Crystal	Symmetry	Case	Functional	Transverse speed of sound in a polycrystal [km/s]	Elastic Debye temperature [K]
CaCo₅	P6/mmm	-	PBEsol	2.822	398.0
copper cadmium germanium sulfide	P1	-	PET-MAD-S 1.6 (machine-learned potential)	2.392	295.3
BaAg₂	Cmmm	-	PBEsol	1.689	183.4
AuNiF₆	P3̄	-	PET-OMat-S (machine-learned potential)	1.630	222.7
NiAgSn₆	P3	-	PET-OMat-S (machine-learned potential)	0.792	92.21
Y₂AlSi	Amm2	-	PBEsol	3.583	416.6
Li2HgSnS2Se2	Fmm2	-	PBEsol	1.698	196.8
Ba₂Cu₂Cd₂Te₅	P1	P1 chemical order, 59% hetero-pairs	SevenNet-l3i5 (machine-learned potential)	1.356	141.8